| Compound | Symmetry | System | Method | Result | lab value |
|---|---|---|---|---|---|
| monoclinic NbFe3Al2 | C2/m, no. 12 | - | r²SCAN | theoretical band gap 0.00 eV | - |
| Hf2AlN MAX phase | - | dilute B solute | r²SCAN | heat of solution of B on N's site -1.27 eV; heat of solution of B on N's site at saturation 0.12 eV; change of volume by one atom of B on N's site 6.1 Å³ | - |
| NaBa4B3N6 | Im-3m | - | r²SCAN | density 4.62 g/cm³; energy above competing phases -39 meV/atom; cohesive energy 5.22 eV/atom | density 4.61 g/cm³ (cubic, calculated from X-ray cell) |
| monoclinic AgHf8Ti15O48 | Cm, no. 8 | - | r²SCAN | formation energy -3.28 eV/atom | - |